compound & system & functional & remark & O 1s XPS binding energy shift (initial-state approximation) referenced to the mean of all O sites in the defect-free film [eV] & defect-induced initial-state shift in the O 1s binding energy of the same atom [eV] \\
\hline
underdense amorphous InGaZnO$_4$ of density 4.75 g/cm³ & O atom (bonded to 1 Ga and 3 Zn; 3.41 Å from the defect) at interstitial H (charge -1; as H on metal; nearest metals In at 1.7 Å, Zn at 2.8 Å, Ga at 3.6 Å and Ga at 3.8 Å) & r2SCAN meta-GGA & not checked against measurements; a learned potential made the glass; usually not the lowest form at this charge; without the cell's charged background, about 0.2 eV higher per unit of positive charge; with the core hole its sign may differ & -0.14 & -0.06 \\